Calculated properties

Task: estimate the DFT (r2SCAN) result for YNi<sub>2</sub>Zn<sub>3</sub> (space group P6/mmm).
Answer: bulk modulus B<sub>0</sub> 119 GPa

Q: What does DFT (r2SCAN) give for Zr<sub>4</sub>GaN<sub>2</sub> (space group Cmcm)?
A: The bulk modulus B<sub>0</sub> is 176 GPa.

Q: What does DFT (r2SCAN) give for MnCoGe (space group Pnma)?
A: The bulk modulus B<sub>0</sub> is 152 GPa.

Q: What does DFT (r2SCAN) give for Zr3NiIr2Ga3 (space group P-62m)?
A: The bulk modulus B<sub>0</sub> is 169 GPa.

Q: What does DFT (r2SCAN) give for Sr<sub>4</sub>Pd<sub>2</sub>In<sub>3</sub> (space group C2/m)?
A: The bulk modulus B<sub>0</sub> is 33 GPa.

Task: estimate the r²SCAN+rVV10 result for LaPdSb<sub>2</sub> (space group P4/nmm).
Answer: bulk modulus B<sub>0</sub> 72 GPa

Task: estimate the r²SCAN+U result for CaMg<sub>14</sub>CoO<sub>16</sub> (space group Pmmm).
Answer: bulk modulus B<sub>0</sub> 163 GPa

Task: estimate the DFT (r2SCAN) result for MnNiPd<sub>2</sub> (space group P4/mmm).
Answer: bulk modulus B<sub>0</sub> 167 GPa

Task: estimate the DFT (r2SCAN) result for Sc2Ni3RhSi4 (space group P-4m2).
Answer: bulk modulus B<sub>0</sub> 168 GPa

Task: estimate the DFT (r2SCAN) result for ScV<sub>4</sub>Ru<sub>5</sub> (space group P4/mmm).
Answer: bulk modulus B<sub>0</sub> 224 GPa

Task: estimate the DFT (r2SCAN) result for Sr<sub>3</sub>PdIn<sub>3</sub>Sn<sub>2</sub> (space group P-62m).
Answer: bulk modulus B<sub>0</sub> 45 GPa

Task: estimate the DFT (r2SCAN) result for ZrCo<sub>2</sub>SiB (space group I4mm).
Answer: bulk modulus B<sub>0</sub> 221 GPa

Task: estimate the r²SCAN+U result for CuMnSbO<sub>6</sub> (space group P4<sub>2</sub>nm).
Answer: bulk modulus B<sub>0</sub> 213 GPa

As measured, Ag (phase not stated) has a bulk modulus of 104.6 GPa (160 K, isothermal).
Q: What does DFT (r2SCAN) give for hcp Ag (space group P63/mmc)?
A: The bulk modulus B<sub>0</sub> is 103 GPa.

Task: estimate the DFT (r2SCAN) result for LaMgPtZn<sub>2</sub> (space group Imm2).
Answer: bulk modulus B<sub>0</sub> 76 GPa

Task: estimate the DFT (r2SCAN) result for La<sub>3</sub>Sc (space group I4/mmm).
Answer: bulk modulus B<sub>0</sub> 30 GPa